When trigonal zirconium tungsten molybdenum nitride ZrWMo2N4 (P-3m1) is calculated with PBE (remark: doubtful: the k-mesh, or the interpolation on it, may be too coarse), the DOS within ~0.2 eV of E_F is 0.392 states/eV per atom.
When RuFe2Ni (P4/mmm) (+1% uniaxial strain along [001]) is calculated with r2SCAN, the DOS within ~0.2 eV of E_F is 1.146 states/eV per atom, the Fermi-surface average of v_F is 2.231 10⁵ m/s, the spin polarization near the Fermi level is -28.52 % and the largest atomic spin magnetic moment is 3.055 μ_B.
When cubic zirconium monoarsenide (ZrAs) (F-43m) is calculated with WC, the DOS within ~0.2 eV of E_F is 0.688 states/eV per atom, the Fermi-surface average of v_F is 4.361 10⁵ m/s and the ΔE (vs. P63/mmc phase) is 825.8 meV/atom.
We ran rev-vdW-DF2 on orthorhombic tin carbide Sn3C2 (Imm2) and found that its DOS within ~0.2 eV of E_F is 0.431 states/eV per atom.
We ran r2SCAN on half-Heusler ErNiSb (F-43m) (remark: doubtful) and found that its DOS within ~0.2 eV of E_F is 0.267 states/eV per atom and its spin polarization near the Fermi level is -80.95 %.
We ran LDA on trigonal ordered In0.5Ga0.5As0.5Sb0.5 (P3m1) (+1.6% biaxial strain in the (10-10) plane, other dimensions held) and found that its DOS within ~0.2 eV of E_F is 0.113 states/eV per atom and its avg. in-plane stress (+ = tension) is 2.003 GPa.
We ran r²SCAN+rVV10 on tetragonal strontium niobium tungsten oxide Sr2NbWO6 (P4/m) and found that its DOS within ~0.2 eV of E_F is 0.242 states/eV per atom.
We ran PBE on cubic intermetallic Li2TlPb (Fm-3m) (remark: doubtful) and found that its DOS within ~0.2 eV of E_F is 0.488 states/eV per atom and its Fermi-surface average of v_F is 9.937 10⁵ m/s.
When monoclinic intermetallic AuAgPb3 (C2) is calculated with LDA, the DOS within ~0.2 eV of E_F is 0.438 states/eV per atom.
When monoclinic chromium cobalt nickel boride CrCoNi2B4 (Pm) (+1.5% biaxial strain in the (001) plane) is calculated with PBEsol, the DOS within ~0.2 eV of E_F is 0.460 states/eV per atom, the elastic strain energy is 4.267 meV/atom and the avg. in-plane stress (+ = tension) is 6.122 GPa.
We ran LDA on AlIn3Sb2N2 (Cmm2) (at 3 GPa) and found that its DOS within ~0.2 eV of E_F is 0.245 states/eV per atom.
When Mn2PtNi5 (Pmmm) (+1% uniaxial strain along [100]) is calculated with WC, the DOS within ~0.2 eV of E_F is 1.118 states/eV per atom, the spin polarization near the Fermi level is 16.15 % and the largest atomic spin magnetic moment is 3.095 μ_B.